First-principles data

Crystal & Method & Energy relative to the initial configuration [eV] \\
\hline
Si: the Si(001) surface with 1 Cl, 2 F and 1 H added, structure b7fb4c & PBEsol & -1.59 \\